DFT results

At the r²SCAN+rVV10 level, a RbTmS2(10-11) [R-3m]/ZnF2(100) [P4_2/mnm] stack shows a work of separation of 0.979 J/m², a shortest distance across of 2.15 Å and an interface dipole of -1.69 eV. At the r²SCAN+rVV10 with HSE06 band edges level, the Cu2WS4(001) [I-42m]/Ge(100) [Fd-3m] heterointerface shows a valence offset (film less substrate) of -1.23 eV and a conduction offset (film less substrate) of 0.396 eV. At the r²SCAN+rVV10 level, a LaAsTe(001) [Pnma]/MgTiO3(0001) [R-3] stack shows a work of separation of 1.02 J/m², a shortest distance across of 2.58 Å and an interface dipole of 1.30 eV. According to r²SCAN+rVV10, I4/mmm SnF4(001) on Fd-3m Ge(100) has a work of separation of 0.477 J/m², a shortest distance across of 2.03 Å and an interface dipole of 1.96 eV. According to r²SCAN+rVV10 with HSE06 band edges, the BiInO3(010) [Pna2_1]/Ba2BiSbO6(10-14) [R-3] heterointerface, lattice match 2 has a valence offset (film less substrate) of -0.677 eV and a conduction offset (film less substrate) of 0.460 eV. At the r²SCAN+rVV10 level, a PdCu3(100) [Pm-3m]/ScAlN2(010) [Pmc2_1] [wurtzite (10-10)] stack (remark: this method failed a lab check: work of separation) shows a work of separation of 2.17 J/m². According to r²SCAN+rVV10 with HSE06 band edges, Fm-3m LiBr(110) on Fd-3m Si(110), fit 4 has a valence offset (film less substrate) of -3.20 eV and a conduction offset (film less substrate) of 1.82 eV. At the r²SCAN+rVV10 with HSE06 band edges level, single-layer BiOCl in contact with Pb(111) (remark: this method failed a lab check: a barrier's change between two contacts, against spectra) shows a hole barrier of 3.86 eV. According to r²SCAN+rVV10 with HSE06 band edges, RbCaF3(100) [Pm-3m] covered by Pb(100) [Fm-3m] (remark: this method failed a lab check: a barrier's change between two metals on one substrate) has an electron barrier of 3.67 eV and a hole barrier of 5.04 eV. According to r²SCAN, Hf3O8Si (No. 215) has a net magnetic moment of 0.00 μB per atom. According to HSE06 + SOC, the AlAsP (P fraction 0.375)/InGaP (In fraction 0.0625) heterojunction on a (001) AlAs0.625P0.375 substrate has an electron barrier from the first layer into the second of 0.184 eV, a hole barrier from the first layer into the second of -0.357 eV, a computed first layer's gap of 2.03 eV and a computed second layer's gap of 1.85 eV. According to r²SCAN+rVV10 with HSE06 band edges, the AlInAs2(100) [P-4m2] [zincblende (110)]/LaLuO3(100) [Pnma] heterointerface, lattice match 3 has a valence offset (film less substrate) of 2.83 eV and a conduction offset (film less substrate) of -2.33 eV.